Simulation summary

## Na₂H₄GaO₄Cl (P4/nmm)
EV93 results
average electron effective mass: 0.48 m_e

## Ag2HfSO6 (R3)
hybrid DFT (HSE06) results
onset of the high-absorption region (α ≥ 10/μm): 4.713 eV
R(589 nm): 10.27 %
index of refraction n for 589 nm light: 1.944
extinction coefficient at 589 nm: 0.000
index of refraction n for 193 nm light: 2.174
extinction coefficient at 193 nm: 0.412

## Ni (Fm3̄m), uniaxial [111] strain of -1.5%
DFT (LDA) results
DOS near EF (about ±0.2 eV): 1.743 states/eV per atom
mean Fermi speed: 2.734 10⁵ m/s
spin polarisation near the Fermi level: -78.70 %
maximum site-projected spin moment: 0.599 Bohr magnetons
measured: unstrained Ni (fcc, Fm-3m): ordered moment 0.6 μB (for Ni, 0 K, neutron diffraction)

## Y₅N (R3̄m), uniaxial [11̄00] strain of -0.75%
DFT-PBEsol results
DOS near EF (about ±0.2 eV): 1.028 states/eV per atom
strain-induced change in total energy: 0.444 meV/atom
stress along the uniaxial loading direction (positive for tension): -0.737 GPa

## Xe (Im3̄m), pressurized to 4 GPa
r2SCAN+rVV10 results
V/N: 42.0 Å^3/atom

## Rh₂NiAgAl₄ (Amm2), pressurized to 10 GPa
hybrid DFT (HSE06) results
V/N: 12.9 Å^3/atom

## Cd₃Hg₄STe₆ (R3m)
mBEEF results
remark: doubtful: it includes the strain energy of another functional's geometry
heat of formation: -0.38 eV/atom

## Pb₄Si₇C (P3m1)
r2SCAN+SOC results
V/N: 24.5 Å^3/atom

## Ba3Y4O9 (R3), -1% biaxial strain in the (10-10) plane
DFT-PBEsol results
hole effective mass (harmonic mean over directions): 1.095 m_e
strain-induced change in total energy: 2.216 meV/atom
average in-plane normal stress (+ tensile, − compressive): -1.978 GPa

## KAlS2 (C2)
PET-MAD-S 1.6 (machine-learned potential) results
lowest Γ-point phonon frequency excluding acoustic modes (imaginary reported as negative): 40.31 cm-1

## La2Ir3RhGe4 (P-4m2), at 10 GPa
DFT-PBEsol results
remark: doubtful: the k-mesh, or the interpolation on it, may be too coarse
DOS near EF (about ±0.2 eV): 0.552 states/eV per atom

## SnGe₁₄Si (P3m1)
PET-OMat-S (machine-learned potential) results
remark: without LO-TO splitting
maximum zone-center phonon frequency (no LO-TO splitting): 366 cm-1

## In₂Ga₂P₃Sb (Cm), +3% equibiaxial strain in (010), other strain components zero
GFN1-xTB (tight binding) results
strain-induced change in total energy: 20.46 meV/atom
average in-plane normal stress (+ tensile, − compressive): 4.064 GPa

## CaPdBN (P4/nmm)
hybrid DFT (HSE06) results
remark: doubtful: it includes the strain energy of another functional's geometry
heat of formation: -0.99 eV/atom

## RhAlCu₂ (Pmm2), -3% equibiaxial strain in (001), other strain components zero
hybrid DFT (HSE06) results
calculated band gap: 0.00 eV

## Pb₂HgS₂Cl₂ (C2/m), +1% (001) biaxial strain
hybrid DFT (HSE06) results
calculated minimum direct energy gap: 3.253 eV
strain-induced change in total energy: 0.800 meV/atom
average in-plane normal stress (+ tensile, − compressive): 0.483 GPa

## TaIn₂O₄ (Imma)
BEEF-vdW results
remark: doubtful: it includes the strain energy of another functional's geometry
heat of formation: -1.80 eV/atom

## CrAg₂ (I4/mmm)
PBEsol+SOC results
magnetic moment: 0.00 μB per atom

## MnCo₂Tl₃ (P4/mmm)
DFT-PBEsol results
second-order elastic constant C13: 80.17 GPa
second-order elastic constant C33: 116.0 GPa
second-order elastic constant C44: 38.33 GPa
maximum site-projected spin moment: 3.487 Bohr magnetons
VRH Poisson's ratio: 0.350
isotropic aggregate VP: 3.195 km s⁻¹

## Ca3Ga2O6 (I4/mmm)
DFT (r2SCAN) results
median optical transition energy: 9.093 eV

## RuAsS (P2₁)
DFT (r2SCAN) results
ρ: 7.067 g/cm³
average nearest-neighbor distance: 2.341 angstrom
lattice parameter a: 5.936 angstrom
b lattice parameter: 5.922 angstrom
lattice constant c: 6.013 angstrom
conventional-cell β: 112.3 °
measured: RuAsS (ruarsite, P21/c): density 7.08 g/cm³

## Ag₂O (Pnma)
DFT (r2SCAN) results
R(589 nm): 31.84 %
index of refraction n for 589 nm light: 2.806
extinction coefficient at 589 nm: 1.408
index of refraction n for 193 nm light: 1.472
extinction coefficient at 193 nm: 1.267
measured: Ag2O (Pn-3m): refractive index 2.7

## Fe₂Pt₃Ni₇ (C2/m)
EAM (force field) results
remark: without LO-TO splitting
maximum zone-center phonon frequency (no LO-TO splitting): 284 cm-1

## VB (I4₁/amd), pressurized to 10 GPa
hybrid DFT (HSE06) results
calculated band gap: 0.00 eV
measured: VB (Cmcm) at ambient pressure: band gap 0 eV (metallic, no gap)

## Y3Co7Ni2 (R-3m)
DFT (LDA) results
DOS near EF (about ±0.4 eV): 1.360 states/eV per atom
spin polarisation near the Fermi level: -35.60 %
maximum site-projected spin moment: 0.876 Bohr magnetons

## Mg₂Pb₅S₅Se₂ (Cm)
DFT (LDA) results
V/N: 23.8 Å^3/atom

## V5Ge (Cmmm)
DFT (r2SCAN) results
longest V bond length in the first coordination shell: 3.146 angstrom

## MnFeCo₄Ga₂ (P4/mmm)
DFT (LDA) results
heat of formation: -0.23 eV/atom

## La₄FeCuCo₂Ge₈ (Cm)
DFT-PBEsol results
V/N: 18.9 Å^3/atom

## TaNbN₂ (Pm), Pm-ordered, unlike-pair fraction 42%
DFT-PBEsol results
calculated band gap: 0.00 eV

## Mn2CoSn3 (Cmmm)
DFT-PBEsol results
lattice parameter a: 5.285 angstrom
b lattice parameter: 9.047 angstrom
lattice constant c: 4.384 angstrom
ρ: 8.316 g/cm³
average nearest-neighbor distance: 2.635 angstrom

## AgCuIn₂S₄ (C2)
HSEsol results
remark: doubtful: it includes the strain energy of another functional's geometry
total-energy difference E − E(ordered I4̄2m): 0.048 meV/atom